TiPtGe(100) on YCuO₂(112̄2)
functional: r2SCAN+rVV10 with HSE06 band edges
valence offset (film less substrate): 2.02 eV
conduction offset (film less substrate): -0.40 eV